Compound & System & Theory & Remark & Soft phonon frequency for polarization along a [cm^-1] & b-axis soft-mode frequency [cm^-1] & Frequency of the c-polarised soft phonon [cm^-1] & Δε$_{soft}$/ε$_{ion}$ along a & Relative weight of the soft mode in the phonon part of the permittivity (E ∥ b) & Ratio of the soft-mode dielectric strength to the ionic permittivity along c \\
\hline
BaZrO$_{3}$ perovskite with 2 Bi on Ba sites and 1 barium vacancy per 8 f.u. & zero-stress geometry in P4mm, lowest-energy atomic arrangement found, axes chosen so that a$_{pc}$ ≤ b$_{pc}$ ≤ c$_{pc}$ & r²SCAN+rVV10 & this method missed its lab check & 134 & 134 & 234 & 0.21 & 0.21 & 0.30 \\
Bi/Sc co-doped SrTiO$_{3}$ perovskite (4 Bi replacing Sr and 4 Sc replacing Ti per 8 f.u.) & single SQS, fully relaxed, space group Cc, pseudocubic a ≤ b ≤ c & LDA & the same calculation in r2SCAN+rVV10 missed its lab check; the cell is polar, so this may be a frozen ferroelectric's response; omits the quantum motion that keeps real SrTiO3 non-polar & 21 & 21 & 21 & 0.45 & 0.71 & 0.71 \\
anatase-based superlattice with TiO$_{2}$ and GeO$_{2}$ layers parallel to the (001) plane & 2/1 cation-layer repeat, stress σ = 0, SG C2/c, ideal anatase axes, a ≤ b & LDA & the same calculation in r2SCAN+rVV10 missed its lab check & 314 & 314 & 445 & 0.15 & 0.15 & 0.96 \\
Y-substituted anatase TiO$_{2}$ with 2 Y on the Ti sublattice and 1 vacancy on the O sublattice per 24 f.u. & most favorable arrangement found, cell and ions relaxed, space group Pm, axes referred to ideal anatase, a ≤ b & r²SCAN+rVV10 & this method missed its lab check; the cell is polar, so this may be a frozen ferroelectric's response & 244 & 250 & 309 & 0.39 & 0.39 & 0.11 \\